Computed values

Cs3LaSb2 (space group Ibam) / r²SCAN+rVV10 / enthalpy of formation -0.81 eV per atom
C5H10O3Se2 (space group P1) / r²SCAN+D4 / enthalpy of formation -0.29 eV per atom
(H3O)2Sr(SO4)2 (space group R-3c) / r²SCAN+rVV10 / enthalpy of formation -1.59 eV per atom
AcTaO4 (space group I41/a) / PBE / enthalpy of formation -3.23 eV per atom
Li2BaMgN2 (space group P-4m2) / r2SCAN / enthalpy of formation -0.58 eV per atom
UIr3 (space group Pm-3m) / PBE / enthalpy of formation -0.63 eV per atom
LiMnCl4 (space group Fdd2) / r²SCAN+U / enthalpy of formation -1.51 eV per atom
BaBi2F8 (space group P1) / PBE / enthalpy of formation -2.81 eV per atom
PbGeF8 (space group Cmmm) / r2SCAN / enthalpy of formation -2.29 eV per atom
CuBrCl (space group Cmc21) / r²SCAN+D4 / enthalpy of formation -0.59 eV per atom
HfSiO4 (space group Cmcm) / PBE / enthalpy of formation -2.99 eV per atom [measured: HfSiO4 (hafnon (zircon structure), I41/amd): formation enthalpy = -2050.6 kJ/mol (298 K, drop solution calorimetry)]
RbZn2AlAs3 (space group P42/mmc) / r²SCAN+rVV10 / enthalpy of formation -0.47 eV per atom
CaNiPt (space group Imma) / r2SCAN / enthalpy of formation -0.67 eV per atom
BaGa2 (space group Imma) / r2SCAN / enthalpy of formation -0.54 eV per atom
ordered Hg0.25Zn0.75 (space group R-3m) / r²SCAN+rVV10 / enthalpy of formation 0.12 eV per atom
ZnGaSbTe (space group Cm) / r²SCAN+rVV10 / enthalpy of formation -0.34 eV per atom
double half-Heusler Ti2FeNiSb2 / r2SCAN / enthalpy of formation -0.58 eV per atom
CsAuTe (space group Cmcm) / r2SCAN / enthalpy of formation -0.81 eV per atom
HgAuSI (space group Pbcm) / r²SCAN+rVV10 / enthalpy of formation -0.17 eV per atom
OsSbP (space group Pmn21) / r2SCAN / enthalpy of formation -0.28 eV per atom
KNi2TeO6 (space group P312) / PBE / enthalpy of formation -1.05 eV per atom
Mg3TeSeS (space group P63mc) / r²SCAN+rVV10 / enthalpy of formation -1.33 eV per atom
Cu2ZnTcO6 (space group P-1) / r²SCAN+rVV10 / enthalpy of formation -1.21 eV per atom
CaBiO2Br (space group P21/m) / r²SCAN+rVV10 / enthalpy of formation -2.16 eV per atom